First-principles data

crystal & symmetry & case & experiment & theory & valence band maximum below the vacuum level [eV] \\
\hline
rubidium bismuth oxide RbBiO2 & C2/c & (010)-oriented surface & - & r²SCAN & 3.85 \\
delta-strontium metasilicate & - & (001)-oriented surface & - & r²SCAN & 6.00 \\
calcium iridium oxide Ca2IrO5 & Pnma & (001)-oriented surface & - & r²SCAN+rVV10 & 4.35 \\
lithium beryllium chloride Li2BeCl4 & Pnma & (100)-oriented surface & - & r²SCAN & 8.34 \\
orthorhombic Cu2MnGeS4 & - & (010)-oriented surface & - & r²SCAN & 5.30 \\
BaCaP4O12 & P21/c & (012) surface & - & r²SCAN+rVV10 & 6.08 \\
calcium metavanadate (CaV2O6) & C2/m & (20-1)-oriented surface & - & r²SCAN & 8.54 \\
strontium beryllium nitride Sr2BeN2 & I4/mmm & (110)-oriented surface & - & r²SCAN & 3.17 \\
rock-salt GaN & Fm-3m & (100) surface & GaN (P63mc): ionisation energy = 7.5 eV (p-type; sum of electron affinity and band gap) & r²SCAN & 4.77 \\
Ag3(SeO4)F & P-43m & (110)-oriented surface & - & r²SCAN & 6.36 \\
strontium rhenium oxide SrReO4 & Pbcn & (111)-oriented surface & - & r²SCAN & 3.94 \\
Ac2MnO5 & Pnma & (001) surface & - & r²SCAN+rVV10 & 3.63 \\